{"compound": "tetragonal CuY2La", "space_group": "No. 99", "method": "HSE12s", "remark": "doubtful", "average electron speed at the Fermi level [10⁵ m/s]": 2.472}
{"compound": "tetragonal PbCu2BeTe4", "space_group": "No. 82", "method": "PBEsol", "lowest optical-branch frequency at the BZ center (negative for an imaginary mode) [cm^-1]": 47.91}
{"compound": "PdSnSeS2", "space_group": "C2/m", "method": "HSE06", "remark": "doubtful: it includes the strain energy of another functional's geometry", "energy of mixing ΔE_mix (reference states: PdSnSe3 and PdSnS3, both in space group C2/m) [meV/atom]": -5.537}
{"compound": "tetragonal AlCo2Ge", "space_group": "No. 123", "method": "HSE06", "lowest optical-branch frequency at the BZ center (negative for an imaginary mode) [cm^-1]": 179.3}
{"compound": "tetragonal Ba2SH2", "space_group": "No. 139", "method": "HSE06", "a-axis length [Å]": 4.072, "unit cell dimension c [Å]": 13.74, "crystallographic density Dx [g/cm^3]": 4.499, "average distance from each atom to its closest neighbor [Å]": 2.771, "average nearest-neighbor distance around S (CN = 8) [Å]": 3.393}
{"compound": "K2SeS", "space_group": "P63mc", "system": "+1.5% biaxial strain in the (0001) plane", "method": "r2SCAN", "computed bandgap [eV]": 1.59}
{"compound": "Ca2Zn3", "space_group": "P-3m1", "method": "HSE06", "remark": "doubtful: it includes the strain energy of another functional's geometry", "formation energy per atom [eV atom⁻¹]": -0.14}
{"compound": "rhombohedral TaLi7O6", "space_group": "No. 146", "system": "+2.4% isotropic strain within the (0001) plane", "method": "r2SCAN", "strain perpendicular to the (0001) plane [%]": -1.609}
{"compound": "tetragonal GaKTe2", "space_group": "No. 140", "method": "r2SCAN", "formation energy per atom [eV atom⁻¹]": -0.85}
{"compound": "orthorhombic Zr2CB", "space_group": "No. 51", "method": "SevenNet-0 (machine-learned potential)", "B0 [GPa]": 181}
{"compound": "ZrPt7", "space_group": "Fm-3m", "method": "HSE06", "B0 [GPa]": 253}
{"compound": "rhombohedral ordered Mg0.4Zn0.6Se0.4Te0.6", "space_group": "No. 160", "method": "LDA", "CBM effective mass [m_e]": 0.13}